Computed values

an O vacancy near the interface of amorphous Al2O3 on amorphous SiO2, 0.5 Å into the amorphous SiO2 from interface 1 by DFT (r2SCAN) (remark: one site in one model; includes a wider rearrangement of the stack; the same calculation in HSE06 missed its lab check) => trap energy E$_{T}$ − E$_{V}$ for the +2/0 transition, with respect to the a-Al$_{2}$O$_{3}$ valence band 1.57 eV
Ga_Al near the Al$_{2}$O$_{3}$/GaN(0001) interface, 4.9 Å into amorphous Al$_{2}$O$_{3}$ from interface 2 (N face, (000$\bar{1}$), of GaN), site bonded to 5 O by hybrid DFT (HSE06) (remark: one site in one model; one charge is only metastable; includes a wider rearrangement of the stack; not converged with the cell's size; this method missed its lab check) => trap energy E$_{T}$ − E$_{V}$ for the -1/-2 transition, with respect to the a-Al$_{2}$O$_{3}$ valence band 4.29 eV, (-1/-2) charge transition level below the CBM of amorphous Al$_{2}$O$_{3}$ 1.14 eV